Simulation summary

VFeIr₂ [Pmmm] / r²SCAN (remark: doubtful) / magnetic moment per atom: 0.70 Bohr magnetons per atom
Na2ZnMnCl6 [R3] / PBEsol / magnetic moment per atom: 0.50 Bohr magnetons per atom
H₄NiO₂F₂ [C2/m] / PBE0-1/3 / magnetic moment per atom: 0.22 Bohr magnetons per atom
MnNi5Ga4 [P4/mmm], at 10 GPa / PBEsol / magnetic moment per atom: 0.40 Bohr magnetons per atom
Mn2IrCo2PdGa2 [P-4m2], +2.4% biaxial strain in the (001) plane, other dimensions held / PBEsol / magnetic moment per atom: 1.14 Bohr magnetons per atom
CdMnOS [Pmmn], spin spiral, turn angle 90° / PBEsol / magnetic moment per atom: 0.00 Bohr magnetons per atom
Sn2Cr3Se8 [C2/m] / WC / magnetic moment per atom: 0.62 Bohr magnetons per atom
hexagonal MnFeGe, uniaxial strain ε = +3% along [11̄00] / r²SCAN / magnetic moment per atom: 1.77 Bohr magnetons per atom
SrCrF₆ [R3̄m] / LDA / magnetic moment per atom: 0.25 Bohr magnetons per atom
Ti₂Co₃Ni₂Al₃ [P4mm], P = 8 GPa / r²SCAN (remark: doubtful: the cells may be in different spin or electronic states, so their differences needn't come from the stated change) / magnetic moment per atom: 0.13 Bohr magnetons per atom
CoGa2SSe3 [P1] / PBEsol+SOC (remark: not the ground state) / magnetic moment per atom: 0.43 Bohr magnetons per atom
Co₆SiSb [P4/mmm] / LDA / magnetic moment per atom: 0.18 Bohr magnetons per atom
RuNiCo4 [C2/m] / HSE03 / magnetic moment per atom: 1.76 Bohr magnetons per atom
Ba₂MnSe₄ [Fmmm], uniaxial strain ε = -1% along [100] / PBEsol (remark: not the ground state) / magnetic moment per atom: 0.00 Bohr magnetons per atom
ordered Hf₀.₂₅Zr₀.₇₅CoPdIn [P4̄3m] / LDA / magnetic moment per atom: 0.17 Bohr magnetons per atom
Pr₂O₂Se [P3̄m1], lattice fixed to that of Pr₂O₂S / r²SCAN (remark: doubtful: the cell isn't fully relaxed) / magnetic moment per atom: 0.80 Bohr magnetons per atom